Computed values

compound & symmetry & case & functional & remark & result \\
\hline
gaseous PbF4⁺ & - & doublet, cation of: lead tetrafluoride & ωB97X-D3(BJ) & - & Hirshfeld partial charge on lead 1.25 e; lowest F Hirshfeld atomic charge -0.11 e; most positive Hirshfeld charge on a single F atom -0.02 e; Hirshfeld spin density on Pb -0.01; lowest integrated spin density on a single F atom (Hirshfeld partitioning) -0.01; highest F Hirshfeld spin population 0.51 \\
diamond cubic silicon & Fd-3m, cubic & $\mathrm{Mn_{Si}}$ defect, neutral, 3 unpaired electrons, 1e20 defects/cm³ & HSE06 (partly with r2SCAN force constants) + T-matrix and Boltzmann transport & the same calculation in r2SCAN missed its lab check; leaves out scattering by the defect's spin or reorientation; rough, as its electronic state depends on the k-points & defect contribution to the mean phonon scattering rate at 1 THz 5.0 ns⁻¹; defect contribution to the mean phonon scattering rate at 1.5 THz 94 ns⁻¹; defect contribution to the mean phonon scattering rate at 2 THz 630 ns⁻¹; defect contribution to the mean phonon scattering rate at 3 THz 310 ns⁻¹; defect contribution to the mean phonon scattering rate at 4 THz 160 ns⁻¹; defect contribution to the mean phonon scattering rate at 6 THz 140 ns⁻¹ \\
free-standing (010) slab of antipolar orthorhombic (Pbca) ZrO$_{2}$ with 6 cation layers & - & indexed on a 10.1 × 5.3 × 5.1 Å cell, in-plane lattice relaxed, with areas as cut, bare & r2SCAN on r2SCAN+rVV10 geometries & not checked against measurements & surface energy (mean of both faces) 1.7 J/m^2; ΔE vs. bulk monoclinic (P21/c) 483.7 meV per cation; total energy of the corresponding bulk phase relative to the bulk m-phase (P21/c) 39.8 meV per cation; abs. face-to-face vacuum-level offset 0.00 eV \\
neutral Rb atom interacting with a neutral Os atom in vacuum & - & lowest electronic state found, positive if the Os end is positive & scalar-relativistic r2SCAN & - & electric dipole moment μ(r = 0.35 Å) -2.39 D; electric dipole moment μ(r = 0.4 Å) -3.61 D; electric dipole moment μ(r = 0.45 Å) -1.99 D; electric dipole moment μ(r = 0.5 Å) -0.41 D; electric dipole moment μ(r = 0.6 Å) 1.75 D; electric dipole moment μ(r = 0.7 Å) 1.52 D \\
LiMgPdSb & F-43m, cubic & r2SCAN structure & HSE06 hybrid DFT & the lattice has imaginary phonons at 295 K in one or more functionals & ρ₀λ product (constant mean free path approximation) 65.8 ×10⁻¹⁶ Ω m² \\
gaseous SnO2⁺ & - & doublet, cation of: tin dioxide & ωB97X-D3(BJ) & - & shortest centre–ligand Sn–O bond distance 1.769 angstrom; longest Sn(center)–O(ligand) distance 1.914 angstrom; O–Sn–O valence angle 180 ° \\
the gas-phase dissociative ionization e⁻ + SiMe3(NH2) → SiMe2(NH2) + CH3⁺ + 2 e⁻ & - & - & CCSD(T)//ωB97X-D3(BJ) & not checked against measurements & thermodynamic threshold energy at 0 K 13.70 eV \\
underdense amorphous InGaZnO$_{4}$ of density 5.24 g/cm³ & - & O atom (bonded to 1 In, 1 Ga and 1 Zn; 3.24 Å from the defect) at an O vacancy (charge 0; the missing O was bonded to 1 In, 1 Ga and 1 Zn; nearest metals Ga at 1.4 Å, Zn at 1.8 Å, In at 2.2 Å, Zn at 3.0 Å and In at 3.5 Å) & r2SCAN meta-GGA & such values missed their lab check; a learned potential made the glass & ¹⁷O QCC (C_Q) 5.15 MHz; EFG tensor asymmetry 0.35 \\
platinum silicide & Pnma, orthorhombic & $\mathrm{Ti_{Si}}$ defect & r2SCAN + defect scattering theory & not checked against measurements; the crystal distorts easily, so it may depend on the cell & direction-averaged residual resistivity per atomic percent in the dilute limit 30.3 μΩ cm per at.% \\
gas-phase dissociation InH(OiPr)⁺ → InH + OiPr⁺ (rearranged) & - & - & ωB97M-V//ωB97X-D3(BJ) & not checked against measurements & E$_{diss}$ at 0 K 0.73 eV \\
gas-phase reaction SiF3(NMe2) → SiHF3 + MeN=CH2 & - & - & transition-state theory on ωB97M-V//PBE0-D3(BJ) & not checked against measurements & common logarithm of the unimolecular rate coefficient in the high-pressure limit (s⁻¹), 200 °C -23.0; common logarithm of the unimolecular rate coefficient in the high-pressure limit (s⁻¹), 300 °C -16.7; common logarithm of the unimolecular rate coefficient in the high-pressure limit (s⁻¹), 400 °C -12.3 \\
wurtzite AlN with 33.3% Mg and 16.7% Ta on the cation sublattice & - & stress-free, one quasi-random Al24Mg16Ta8N48 cell & r2SCAN meta-GGA & - & ε$_{11}$^S (static, ⊥ c) 9.21; ε$_{∥}$(0) for E ∥ c at fixed strain 12.66 \\
amorphous As$_{2}$Se$_{3}$ network & - & reaction As-As + H2O → As-OH + H-As of one molecule with one As-As bond, at one 2.48 Å bond picked as typical, with the attacked As bonded to 2 Se and 1 As, and the leaving As to 2 Se and 1 As at angles of 87° and 88° to the bond & r2SCAN on r2SCAN+rVV10 geometries & not checked against measurements; a learned potential made the glass & initial-state energy (molecule next to the bond) referenced to the free gas and the bare glass -0.27 eV \\
gaseous Ga(Me-amd) & - & name: (N,N'-dimethylacetamidinato)gallium & ωB97X-D3(BJ) & - & Hirshfeld partial charge on gallium 0.18 e; Hirshfeld charge on the N,N'-dimethylacetamidinato ligand -0.18 e \\
a-HfO$_{2}$ slab with 6.7 surface OH per nm² & - & full inhibitor layer of butyltrihydroxysilane (bound by Si(nBu)(OH)3 + OH* → SiC4H11O3* + H2O), 1.19 nm² cell, 4.2 molecules per nm² & r2SCAN+rVV10 & one patch of a glass that a learned potential made; sensitive to the site; some protons have moved & largest opening diameter after removal of the most weakly bound molecule 1.8 angstrom; fractional coverage based on van der Waals radii 0.99; largest opening diameter 0.8 angstrom; mean height of the topmost atoms of the molecules above the surface 6.1 angstrom \\
first transition state in the aqueous cleavage of the Si-N bond of Si(OH)2-NH in the ring Si(OH)2NH(SiH2NH)2 (a cluster model of silicon nitride) by OH⁻ & - & 3 further explicit waters, etchant at 1 mol/L, associative path; at this point: Si-O forms & ωB97M-V/SMD//B3LYP-D4 & - & bond order (Wiberg) of the Si–N linkage to the departing fragment 0.69; partial charge on the central Si from IAO population analysis 1.79 e; partial charge on the leaving nitrogen from intrinsic atomic orbital analysis -1.20 e; WBI of the forming Si–O bond 0.22 \\
aqueous-phase scission of the silicon–oxygen bond in Si(OSiH$_{3}$)F$_{2}$-OSiH$_{3}$ (a molecular model for SiO$_{2}$) by H$_{3}$PO$_{4}$ & - & 3 further explicit waters, etchant at 1 mol/L, associative path & ωB97M-V/SMD//B3LYP-D4 & this method missed its lab check & relative electronic energy of the product complex (separated reactants set to zero) -24.1 kJ mol⁻¹ \\
reaction Mo(CH2CHCH2)(Cp)* → Mo(CH2CHCH2)* + (Cp)* on Mo(111) & - & - & harmonic transition-state theory on RPBE//rev-vdW-DF2 & DFT didn't follow the whole path & log10(k$_{1}$/s⁻¹), forward step, T = 200 °C 2.8; log10(k$_{1}$/s⁻¹), forward step, T = 300 °C 4.5; log10(k$_{1}$/s⁻¹), forward step, T = 400 °C 5.7; base-10 logarithm of the per-site reverse rate constant in s⁻¹ at 300 °C and unit coverages -1.2 \\
nonpolar orthorhombic Pbcn polymorph of HfO$_{2}$ at an Ce cation fraction of 6.25% & - & stress-free, one quasi-random Hf30Ce2O64 cell & r2SCAN+rVV10 & not checked against measurements & energy difference from the polar Pca2_1 phase, E − E(Pca2_1) 66.1 meV per formula unit \\
the gas-phase dissociative ionization e⁻ + MnI(CO)2 → MnI(CO)⁺ + CO + 2 e⁻ & - & - & B2GP-PLYP-D3(BJ)//ωB97X-D3(BJ) & not checked against measurements; spin-contaminated & thermodynamic threshold energy at 0 K 7.46 eV \\
hexagonal La2O3 & P-3m1 & Zn on La's site, net spin 2 μB at charge +1 and 1 μB at charge 0 & r2SCAN meta-GGA & the same atoms are lower as another defect & generalized coordinate change ΔQ, charge states +1/0 6.64 amu^½ Å; maximum atomic displacement between charge states +1 and 0 0.93 angstrom \\
Ge(100)-p(2×2) (clean, buckled dimers) & - & Mo atom (in ClMoO2; bonded to 2 O and Cl, and to 2 Ge of the surface) of the adsorbed product of the step MoO2Cl2 → MoO2Cl* + Cl*, coverage 0.78 per nm² & r2SCAN ΔSCF on r2SCAN+rVV10 geometries & not checked against measurements; the product may have lower forms; less sure for a transition metal in a compound & initial-state effect on the Mo 3d5/2 XPS shift from Mo bound to 2 O and 2 Cl in the free MoO$_{2}$Cl$_{2}$ molecule -1.13 eV \\
model SiOCH: methylated a-SiO$_{2}$, 2.8 Si-CH$_{3}$ nm⁻², 1.4 OH nm⁻² & - & reaction O-H* + RuCp2 → O-Ru(C5H5)* + CpH (RuCp2 = bis(cyclopentadienyl)ruthenium) at a full inhibitor layer of butylphosphonic acid (bound by BuPO3H2 + OH* → PC4H10O3* + H2O; 0.7 per nm²), 1.45 nm² cell & HSE06-D3(BJ)//r2SCAN+rVV10 & not checked against measurements; one patch of a glass that a learned potential made; the slab may have a lower form & transition-state energy relative to the separated reactants 1.96 eV; surface reaction barrier starting from the adsorbed state 2.81 eV; inhibitor-induced shift in transition-state energy (inhibited minus uninhibited surface, each at its best site) 0.50 eV; reaction energy from the separated reactants to the adsorbed products 1.23 eV; ΔE, separated reactants → separated products 2.61 eV \\
polar orthorhombic (Pca21) Hf$_{0.5}$Zr$_{0.5}$O$_{2}$ with Al on 6.25% of the cation sites and compensating vacancies on 1.56% of the O sites & - & (001) film at -1% biaxial strain, one quasi-random Hf15Zr15Al2O63 cell & r2SCAN+rVV10 & not checked against measurements & a-axis lattice parameter 5.188 angstrom; b-axis length 4.969 angstrom; c lattice parameter 5.081 angstrom \\